DFT results

Within RPBE//rev-vdW-DF2, the dissociation step H2(a) → 2 H(a) over Ru(0001) with a Cp ligand density of 2.5 nm⁻² (simulation cell of 1.59 nm² in the surface plane) (remark: an adsorbed state may be short-lived; the top lies below the separated reactants or products) is found to have an Ea from the adsorbed reactant of -0.03 eV. *MoCl4 → *MoCl3 + *Cl over Mo(321) was studied in rev-vdW-DF2 (remark: this method missed its lab check; it probably has a faster way to split; a reactant or product has no intact minimum; further bonds break past the saddle), where its Ea from the adsorbed reactant equals 0.06 eV and its ETS relative to the gas-phase reactant equals -5.91 eV.